Simulation summary

Q: What does DD-PBE0 on HSE06 geometries give for a F interstitial defect adjacent to a C interstitial defect in c-Si (charge 0, spin 1/2, about Cs symmetry, nucleus: Si with 4 Si at 2.30 to 2.37 Å, 3.4 Å from the atom with the most spin, mean of 2 alike) (remark: sensitive to the k-mesh; the isotropic part lacks core polarization)?
A: The ²⁹Si isotropic hf coupling (A_xx + A_yy + A_zz)/3 is -38.3 MHz and the axial spin-dipolar term b of the ²⁹Si A-tensor (A∥ = a_iso + 2b) is -6.15 MHz.